Q: What does PBEsol give for Mo<sub>2</sub>CSi [P-6m2, no. 187]?
A: The V/N is 12.3 Å3/atom.

Task: estimate the r2SCAN result for ordered Ga<sub>0.5</sub>Al<sub>0.5</sub>As<sub>0.5</sub>P<sub>0.5</sub> [I2<sub>1</sub>2<sub>1</sub>2<sub>1</sub>, no. 24].
Answer: polycrystalline shear wave velocity 3.588 km/s and elastic-constant Debye temperature T<sub>D</sub> 425.7 K

Q: What does PBE give for the (010) surface of In6P5As [Cm] (6.3 Å film)?
A: The EA is 4.69 eV.

Task: estimate the r2SCAN result for a 2D form of MoS<sub>2</sub> (molybdenum(IV) sulfide).
Answer: cell parameter a 3.183 Å and vertical distance between the top and bottom atoms 3.105 Å

Q: What does PBEsol give for a (11-20)-oriented RuIr surface [P-6m2, no. 187] (film 8.1 angstroms in thickness)?
A: The electronic density of states near the Fermi level (within about 0.2 eV) is 1.525 states/eV per atom.

Task: estimate the PBE result for hexagonal CoNiP [P-62m].
Answer: enthalpy of formation -0.50 eV per atom

Q: What does optB88-vdW give for a neutral Ti vacancy in C49 TiSi2 [Cmcm] (30-atom cell)?
A: The electronic density of states near the Fermi level (within about 0.4 eV) is 0.290 states/eV per atom.

Task: estimate the optB88-vdW result for HfPt<sub>2</sub>S<sub>5</sub>Te [Cm, no. 8].
Answer: V/N 22.2 Å3/atom

Task: estimate the PBEsol result for ordered Cs<sub>0.5</sub>Rb<sub>0.5</sub>GeCl<sub>3</sub> [Pm, no. 6] (remark: doubtful).
Answer: unit cell dimension c 7.951 Å

Task: estimate the MACE-MPA-0 (machine-learned potential) result for Cu<sub>2</sub>GaBSe<sub>4</sub> [I-4, no. 82] (remark: without LO-TO splitting).
Answer: maximum zone-center phonon frequency (no LO-TO splitting) 470 cm^-1

Q: What does PBE+D3(BJ) give for a sheet of Hf3S5Se [Cm] (1 layer)?
A: The avg. NN distance r<sub>NN</sub> is 2.553 Å, the vertical distance between the top and bottom atoms is 3.108 Å, the cell parameter a is 3.639 Å and the lattice constant b is 18.88 Å.

Task: estimate the r2SCAN result for the (100) surface of Cu3Se2 [P-421m] (12.5 Å film).
Answer: work function φ 5.63 eV

Q: What does PBEsol give for HfRuB [P-62m, no. 189]?
A: The cell parameter a is 6.463 Å, the unit cell dimension c is 3.158 Å, the density ρ is 12.66 g cm⁻³, the avg. NN distance r<sub>NN</sub> is 2.386 Å and the mean Ru–neighbor distance (12 nearest neighbors) is 2.633 Å.

Task: estimate the r2SCAN result for a 2D form of ordered MoS<sub>0.25</sub>Se<sub>0.25</sub>Te<sub>1.5</sub> (remark: doubtful).
Answer: work function φ 4.88 eV

Task: estimate the revTPSS result for beta′-MgAg.
Answer: computed VBM–CBM gap 0.00 eV
When it is measured, the band gap is 0 eV (metallic, no gap).

Q: What does PBEsol give for a (001)-oriented surface of InI (indium(I) iodide) [Cmcm, no. 63] (film 7.0 angstroms in thickness)?
A: The IP is 5.25 eV.

Task: estimate the PET-MAD-S 1.6+D3(BJ) (machine-learned potential) result for a sheet of WMoSe3Te [Pmc21] (2 layers).
Answer: cleavage energy E<sub>cl</sub> 0.45 J/m²

Q: What does LDA give for the (11-20) surface of Ga2PAs [P3m1] (3.9 Å film)?
A: The EA is 3.95 eV.

Task: estimate the PBEsol result for the (101) surface of ThCr2Si2-type SrCo2P2 [I4/mmm] (7.1 Å film).
Answer: work function φ 4.22 eV

Q: What does PBE+D3 give for a neutral Na-on-Lu antisite in LuNaSSe [I4<sub>1</sub>md, no. 109] (32-atom host supercell) (remark: doubtful: the moment doesn't fit the electron count, so bands are partly filled on this k-mesh)?
A: The total magnetic moment per cell is 0.921 Bohr magnetons and the largest local spin magnetic moment μ<sub>spin</sub> is 0.176 Bohr magnetons.

Task: estimate the SevenNet-l3i5+D3(BJ) (machine-learned potential) result for TiO<sub>2</sub> (titania) [P3<sub>2</sub>21, no. 154].
Answer: enthalpy of formation -2.93 eV per atom
When TiO2 (phase not stated) is measured, the formation enthalpy is -939.7 kJ/mol (298.15 K).

Q: What does r2SCAN give for the (001) surface of Ta3Ge5Si [C2] (20.3 Å film)?
A: The work function φ is 4.51 eV.

Q: What does SevenNet-0 (machine-learned potential) give for MnFeCo2 [P4mm]?
A: The compression modulus is 385 GPa.

Task: estimate the HSE06@PBE result for a (11-20)-oriented wurtzite tin carbide surface [P6<sub>3</sub>mc, no. 186] (hydrogen-terminated film, 5.3 Å thick).
Answer: computed smallest valence-to-conduction band gap at the same k-point 4.077 eV

Q: What does r2SCAN give for a (10-10)-oriented surface of MgS (magnesium sulphide) [P6<sub>3</sub>mc, no. 186] (film 10.4 angstroms in thickness)?
A: The IP is 6.33 eV.

Q: What does r²SCAN+D3(BJ)-ATM+SOC give for a (010)-oriented ordered Hf<sub>0.5</sub>Ti<sub>0.5</sub>Si surface [Pmc2<sub>1</sub>, no. 26] (film 5.1 angstroms in thickness) (remark: doubtful: it includes the strain energy of another functional's geometry)?
A: The surface energy per unit area is 2.73 J/m².

Q: What does PBE+D3 give for a (010)-oriented ordered In<sub>0.75</sub>Ga<sub>0.25</sub>P surface [Cm, no. 8] (film 10.2 angstroms in thickness) (remark: doubtful: it includes the strain energy of another functional's geometry)?
A: The surface energy per unit area is 0.77 J/m².

Task: estimate the r2SCAN result for a substitutional Cu impurity at the Fe site (site 3 of 3) in Fe<sub>7</sub>Ru [P-6m2, no. 187] (1 out of 21).
Answer: electronic density of states near the Fermi level (within about 0.4 eV) 0.898 states/eV per atom, spin polarization P close to the Fermi level -48.33 %, total magnetic moment per cell 59.62 Bohr magnetons and largest local spin magnetic moment μ<sub>spin</sub> 2.965 Bohr magnetons

Task: estimate the SevenNet-0+D3(BJ) (machine-learned potential) result for SrHfNb<sub>2</sub>O<sub>8</sub> [Cm, no. 8].
Answer: enthalpy of formation -2.91 eV per atom

Task: estimate the PBE0+D3(BJ) result for the (11-20) surface of wurtzite AgBr [P63mc] (4.4 Å film).
Answer: IP 7.06 eV
Measurements on AgBr (Fm-3m) find an ionisation energy of 6 eV (photoemission threshold).

Q: What does PBEsol give for N substituting for O (site 2 of 2) in SrTiO3 [P4/mmm] (under +1% of biaxial strain in the (001) plane, 5.56% N)?
A: The total magnetic moment per cell is 1 Bohr magnetons and the largest local spin magnetic moment μ<sub>spin</sub> is 0.471 Bohr magnetons.

Q: What does PET-OMat-S+D3(BJ) (machine-learned potential) give for a 2D form of tetradymite-type Bi<sub>2</sub>Te<sub>2</sub>Se [R-3m, no. 166] (N = 2 layers)?
A: The cleavage energy E<sub>cl</sub> is 0.42 J/m².